DFT results

Within SOGGA, V$_{6}$AlSn (Pm$\bar{3}$) is found to have a density of electronic states g(E) within roughly 0.4 eV on either side of the Fermi level of 1.436 states/eV per atom.
Within DFT-LDA, a 2D sheet of At$_{2}$Br (C2) (1 layer) is found to have a cleavage energy of 0.17 J/m^2.
Within PET-OMAD-S (machine-learned potential), the point defect $\mathrm{Li_{i}}^{0}$ in InGa$_{5}$P$_{3}$As$_{3}$ (P3m1) (36-atom cell, from the pure elements) is found to have a formation enthalpy of -0.35 eV.
Within DFT-LDA, Mo$_{2}$CoNiSi$_{2}$(11$\bar{2}$0) (R3m) (3.9 Å film) is found to have a density of electronic states g(E) within roughly 0.2 eV on either side of the Fermi level of 0.887 states/eV per atom.
Within r2SCAN+D3(BJ), the point defect $\mathrm{Al_{Be}}$ (site 1 of 2) in BeP$_{2}$ (C2/c) (1 in 8) is found to have a computed widest band gap in the vicinity of the Fermi level of 1.037 eV and a computed HOMO-LUMO gap of 0.000 eV.
Within DFT (PBEsol), CaPb$_{2}$SnTe$_{2}$S$_{2}$ (P2/m) is found to have a volume per atom of 28.8 Å^3/atom.
Within PET-MAD-S 1.6 (machine-learned potential), Na2CuAs (Cmcm) is found to have a volume per atom of 20.6 Å^3/atom.
V$_{4}$W(11$\bar{2}$0) (R$\bar{3}$m) (8.5 Å film) was studied in HSE06 hybrid DFT, where its computed band-gap energy equals 0.00 eV.
CaZn$_{11}$ (I4$_{1}$/amd) was studied in r2SCAN+D4, where its density of electronic states g(E) within roughly 0.4 eV on either side of the Fermi level equals 0.179 states/eV per atom.
Co$_{3}$Si$_{2}$ (C2/m) was studied in r2SCAN-L, where its density of electronic states g(E) within roughly 0.4 eV on either side of the Fermi level equals 0.468 states/eV per atom.
Within SevenNet-0 (machine-learned potential), the point defect $\mathrm{Va_{Cd}}^{0}$ in CsGdCdSe$_{3}$ (Cmcm) (36-atom cell, from the pure elements) is found to have a formation enthalpy of 1.78 eV.
Within DFT (PBEsol), InGa$_{2}$As$_{3}$(110) (C222$_{1}$) (16.5 Å film) is found to have an IP of 4.75 eV.